Simulation summary

crystal, space group, system, theory, remark, "change in relaxed work of separation per Ge atom (bulk-to-surface segregation energy, negative if embrittling) [eV]", relative change in relaxed W_sep vs. the pure crystal [%]
Mo, Im-3m, "cleavage through a sheet of Ge on Mo sites in the (100) plane, 2.52 Ge per nm² or 1 per 4 primitive cells of the plane, neutral cell, cut between atomic planes 1.58 Å apart", r2SCAN meta-GGA, this method missed its lab check; r2SCAN probably overstates the clean faces' magnetism, -2.00, -11.9